Simulation summary

We ran DFT (PBEsol) on InCaF6 in #225 and found that its frequency of the lowest Γ-point optical mode (negative values denote imaginary frequencies) is 34.89 cm-1.
When MnPbMg2O6 in #146 is calculated with PBEsol+SOC, the net magnetic moment μ is 0.3 Bohr magnetons per atom.
When a (110)-oriented slab of ZnCuTi4 (~10 Å thick, outermost Cu replaced by Au) is calculated with r2SCAN meta-GGA (remark: doubtful: the cells may be in different spin or electronic states, so their differences needn't come from the stated change), the electron work function is 4.0 eV.
When Zn substituting for Ga (site 4 of 5) in Ga5AlNP5 in Pm (1 in 10) is calculated with HSE06 hybrid DFT (remark: doubtful: the k-mesh, or the interpolation on it, may be too coarse), the theoretical maximum bandgap in the neighbourhood of the Fermi energy is 0.509 eV.
We ran r2SCAN meta-GGA on the (10-10) surface of ZnRh4Sc3 in #166 (thickness t = 5.1 Å) and found that its DOS within ~0.2 eV of E_F is 0.553 states/eV per atom.
When a platinum dopant on a palladium site (PtPd) (site 1 of 3) in ZnPd8Mg2 in #123 (substituted fraction x = 1/32) is calculated with r2SCAN+SOC, the DOS within ~0.4 eV of E_F is 0.679 states/eV per atom.
When a neutral copper interstitial defect (Cu_i) in Sn2Si5CGe6 in #1 (28-atom host supercell) is calculated with r2SCAN+rVV10, the total spin magnetic moment of the cell is 1 Bohr magnetons and the highest spin moment of any atom is 0.114 Bohr magnetons.
We ran DFT (PBEsol) on La6Sb2AsTe3 in #2 and found that its DOS within ~0.4 eV of E_F is 0.451 states/eV per atom.
We ran PET-OMat-S+D3(BJ) (machine-learned potential) on an arsenic dopant on a sulfur site (AsS) (site 2 of 3) in Pt4S3Se4Te in #1 (substituted fraction x = 1/6) and found that its substitution energy E_sub is 0.2 eV.
We ran vdW-DF on the (11-20) surface of Sr2P in #166 (thickness t = 6.7 Å) and found that its DOS within ~0.2 eV of E_F is 0.660 states/eV per atom.
When a carbon dopant on an oxygen site (CO) (3-fold site) in orthorhombic calcium zirconium trioxide (substituted fraction x = 1/24) is calculated with HSE06 hybrid DFT, the a is 5.799 Å, the unit-cell edge length b is 7.996 Å, the length of lattice vector c is 5.611 Å, the mean dopant-site bond length (CN = 3) is 2.333 Å and the relative change in volume per atom is 1.249 %.
We ran r2SCAN meta-GGA on Ir3RhSn2 in Pmn21 and found that its density is 15.93 g/cm³, its mean nearest-neighbor separation is 2.686 Å, its a is 4.138 Å, its unit-cell edge length b is 5.635 Å, its length of lattice vector c is 8.200 Å and its average distance d_avg from Rh to the 13 nearest atoms is 2.886 Å.
When WTi2O6 in P-31m is calculated with PET-OMat-S (machine-learned potential), the bulk modulus B is 214 GPa.
We ran DFT-LDA on a nitrogen dopant on an oxygen site (NO) in lanthanum titanium trioxide in #167 (substituted fraction x = 1/18) (remark: doubtful: it includes the strain energy of another functional's geometry) and found that its substitution energy E_sub is 2.0 eV.
When AgCu3O4 in #69 is calculated with r2SCAN meta-GGA, the transverse elastic wave velocity in the polycrystal is 1.731 km s⁻¹ and the Debye temperature derived from elastic moduli is 258.4 K.
When Si2Te2I in #2 is calculated with GLLB-SC (remark: doubtful), the average electron effective mass is 0.76 m_e.
When a sheet of ZrSn2PtSe8 in C2 (1 layer) is calculated with r2SCAN+rVV10, the cleavage energy is 0.3 J/m^2.
In the lab, Al3Co (phase not stated) shows a formation enthalpy of -36.4 kcal/mol (298 K). When Al3Co in #194 is calculated with HSE06 hybrid DFT (remark: doubtful: it includes the strain energy of another functional's geometry), the ΔH_f is -0.3 eV/atom.
When Ga6Co4TiSc in #38 is calculated with r2SCAN meta-GGA (remark: doubtful: the average over energy may be far from the value at the Fermi level itself, and can even change the other way), the DOS within ~0.4 eV of E_F is 0.584 states/eV per atom.
When a neutral vacancy on the germanium sublattice (VGe) in PtPdCaGe2 in #119 (25-atom cell, chemical potentials of the pure elements) is calculated with optB88-vdW, the defect formation energy is 0.9 eV.
We ran rev-vdW-DF2 on a (11-20) film of NiAuSnSb (about 10 Å thick (on the ordered crystal's own axes), with Ge for the outermost Sn) and found that its electron work function is 4.8 eV.
When Al8AgCuAu6La4 in #121 is calculated with r2SCAN meta-GGA, the DOS within ~0.4 eV of E_F is 0.486 states/eV per atom and the energy of mixing ΔE_mix (reference states: La2Au3AgAl4 and La2Au3CuAl4, both in space group P-4m2) is -3.118 meV/atom.
We ran r2SCAN meta-GGA on a neutral oxygen interstitial defect (O_i) in AlGa3NAs3 in #25 (32-atom host supercell) and found that its largest atomic shift in the host crystal is 0.707 Å.
When Cu6AgCo in #123 is calculated with optPBE-vdW, the DOS within ~0.4 eV of E_F is 0.651 states/eV per atom, the spin polarisation in the vicinity of the Fermi level is -52.23 % and the highest spin moment of any atom is 1.179 Bohr magnetons.